Computed values

PBE gives a neutral oxygen vacancy defect (Vac_O) (site 3 of 6) in HfZr3O8 in Amm2 (24-site supercell, all Δμ = 0 relative to the elemental phases) a defect formation enthalpy ΔHf of 5.9 eV.

rev-vdW-DF2 gives a neutral molybdenum vacancy defect (Vac_Mo) in 2H-MoTe2 in P6_3/mmc (Te-rich chemical potentials, 24 atoms per supercell, biaxial ε∥ = +2% in (0001)) a defect formation enthalpy ΔHf of 2.3 eV.